| Formula | Method | Remark | Enthalpy of activation at 298 K relative to the separated reactants on the quartet path [kJ/mol] |
|---|---|---|---|
| gas-phase protolysis CoCp2 + HCOOH → Co(HCOO)Cp + CpH | PBE0-D3(BJ)//ωB97X-D3(BJ) | the same calculation in ωB97M-V missed its lab check on activation energies; part of the path wasn't followed, so the barrier may be higher | 35.5 |